At the HSE06 level, Ga_{W} in a sheet of ordered W₀.₅Mo₀.₅S₂ (dopant: Ga, 25%) shows an IP of 6.13 eV.

At the PBEsol level, the ordered Ga₀.₇₅Al₀.₂₅P₀.₂₅As₀.₇₅ (112̄0) surface (No. 160) (4.0-Å-thick slab) shows an IP of 5.42 eV.

According to PBE, a two-dimensional (2D) nanosheet of Hf3 S1 Se4 Te1 has an IP of 5.35 eV.

According to PBE, a slab cut parallel to the (112̄0) plane of Cr1 Na1 Se2 (ca. 8 Å thick, in the ordered crystal's own setting, outermost Na sites occupied by Ag) has an IP of 4.90 eV.